formula; symmetry; case; theory; remark; substitutional energy [eV]
tetragonal ordered Ge0.125Si0.875; I-42m; Sb_{Si} defect (site 2 of 3), site fraction 1/28; GGA-PBEsol; -; 0.86
hexagonal InAg; P6/mmm; Li_{Ag} defect, site fraction 1/18; HSE; -; -0.52
monoclinic Ga2Ba3Si4; C2/m; Cu_{Ga} defect, site fraction 1/6; r2SCAN+rVV10; -; 0.00
D03 GaFe3; Fm-3m; Zn_{Ga} defect, site fraction 1/8; rVV10; doubtful: it includes the strain energy of another functional's geometry; 0.63
Mg3Nb6O11; P-3m1; Ga substituting for Mg (4-fold site), 1 in 6; HSE; -; 3.31
orthorhombic magnesium metasilicate perovskite; -; Ti_{Mg} defect, site fraction 1/8; GGA-PBEsol; -; 2.66
tetragonal Al2RaTe4; I422; K_{Ra} defect, site fraction 1/4; HSE; -; 3.03
orthorhombic silver aluminate; Pna2_1; In_{Ag} defect, site fraction 1/8; DFT-LDA; doubtful: it includes the strain energy of another functional's geometry; -0.91
MgTiPdIn; P4mm; Cd substituting for In, 1 in 8; HSE; -; 0.16
cubic double perovskite strontium aluminum tantalate; -; Ca_{Sr} defect, site fraction 1/8; GGA-PBEsol; -; 0.33
orthorhombic hafnium pentatelluride; Cmcm; Sc_{Hf} defect, site fraction 1/6; r2SCAN+rVV10; doubtful; -0.42
tetragonal AlCa2O4; I4/mmm; Zn_{Al} defect, site fraction 1/5; r2SCAN+SOC; -; 6.62
orthorhombic BiCu3S4; Pmn2_1; Sn_{Bi} defect, site fraction 1/4; HSE; doubtful: it includes the strain energy of another functional's geometry; -1.48
LiZnBO3; P-1; Si substituting for B (site 2 of 2), 1 in 8; optB88-vdW; doubtful: it includes the strain energy of another functional's geometry; 2.14
In3GaP2Sb2; P1; As substituting for Sb (site 2 of 2), 1 in 8; r²SCAN; -; -0.34
C15 Cr2Nb; Fd-3m; Bi_{Cr} defect, site fraction 1/16; DFT-LDA; doubtful: it includes the strain energy of another functional's geometry; 1.63